{"compound": "Cu(111)/Mo-terminated MoB2(0001) interface", "method": "r²SCAN+rVV10", "ideal work of separation (W_sep) [J m⁻²]": 3.87, "W_adh (upper limit 2 × metal surface energy) [J m⁻²]": 3.71, "angle of contact [degrees]": 0, "interface distance d_int [Å]": 2.21}
{"compound": "Pt3Sn/Si(001) Schottky contact", "method": "r²SCAN with HSE06 band edges", "remark": "this method failed its lab check", "electron barrier height [eV]": 0.66, "hole barrier height [eV]": 0.46}